First-principles data

With r²SCAN+D4, we obtain for C2H4S2 (Pna21) an average electron effective mass of 2.42 mₑ. With DFT-PBEsol, we obtain for MgBe₄SSe₄ (R3m) (+1% equibiaxial strain in (101̄0)) an average electron effective mass of 0.38 mₑ. Calculations on Na₂PdS₂ (sodium palladium sulfide) (Cmc2₁) with DFT-r2SCAN yield an average electron effective mass of 0.71 mₑ. With DFT (LDA), we obtain for LiAgIn₂Se₄ (lithium silver indium selenide) (I4̄) (+2% equibiaxial strain in (100)) an average electron effective mass of 0.10 mₑ. With optB88-vdW, we obtain for W2MoS4Te2 (Cm) an average electron effective mass of 0.69 mₑ. With DFT-PBEsol, we obtain for K2Na2PoS (P4/nmm) an average electron effective mass of 0.20 mₑ. With DFT-PBEsol, we obtain for GaLuO₃ (gallium lutetium oxide) (R3m) an average electron effective mass of 0.24 mₑ. Calculations on Pb3ZnSe3Te (Pm) with DFT-PBEsol yield an average electron effective mass of 0.93 mₑ.